DFT results

Within RPBE, the Si adatom on Si-terminated MnP-type NiSi(011) (ideal cut, lowest-energy termination) (remark: not checked against measurements) is found to have an E_form^eff (T = 300 °C, vs. bulk crystal at exact stoichiometry) of 0.21 eV.
Within HSE06, Cu on the Si site (Cu(Si)) in zincblende SiGe (space group F4̄3m, #216) (an ordered alloy, charge 0, spin 1/2, about Cs symmetry, nucleus: Cu with 4 Ge at 2.33 to 2.39 Å, part of the defect, 2.39 Å from the atom with the most spin) (remark: transition-metal guests' couplings missed their lab check; not the lowest state that a search found; not HSE06's ground state; probably depends on the cell's size; a mean over unlike nuclei or directions; sensitive to the k-mesh; much of the isotropic part may be the PAW potential's error; rough, as it's sensitive to the k-mesh; the orbital term is left out, and may be large) is found to have a ⁶³Cu principal hyperfine coupling constant (smallest in magnitude) of 48.5 MHz, a middle-magnitude principal ⁶³Cu HFCC of -81.6 MHz, a ⁶³Cu hyperfine A-tensor eigenvalue with the largest absolute value of -135 MHz and an A_iso^core(⁶³Cu) of -14.8 MHz.